With r²SCAN on HSE06 geometries, we obtain for the Mg–vacancy complex (MgB–VB) in boron nitride (space group F-43m, cubic) (charge -1, spin 1/2, about C1 symmetry, nucleus: B with 4 N at 1.50 to 1.58 Å, 1.53 Å from the atom with the most spin) (remark: the ground state is unsure; in a test radical the isotropic part was over 25% off the all-electron value) an isotropic ¹¹B hyperfine coupling a of -17.9 MHz and an axial ¹¹B hyperfine coupling b (A∥ = a + 2b) of 2.14 MHz.